| crystal | symmetry | case | functional | remark | electron band mass [m_0] |
|---|---|---|---|---|---|
| beryllium oxide BeO | P4₂/mnm, No. 136 | -3% uniaxial strain parallel to [100] | r2SCAN-L | - | 0.60 |
| C₁₆H₂₂N₂O₄S | P1, No. 1 | pressure: 2 GPa | HSE06+D3(BJ) | - | 0.94 |
| LaTaO4 | Pbca | +2.4% biaxial strain in the (001) plane, other dimensions held | rev-vdW-DF2 | - | 0.80 |
| orthorhombic SnSe | Pnma, No. 62 | - | r2SCAN+rVV10 | - | 0.22 |
| GeH3Cl | Cmc21 | at 4 GPa | rev-vdW-DF2 | - | 0.45 |
| SnPbCu₂SeTe₃ | Ama2, No. 40 | - | PBEsol | doubtful | 0.51 |
| ordered Sc₀.₆In₀.₄N | Immm, No. 71 | - | rSCAN | - | 0.34 |
| C₁₄H₂₄Si₂ | C2/m, No. 12 | - | r2SCAN+D3(BJ) | doubtful: the cell isn't fully relaxed | 2.70 |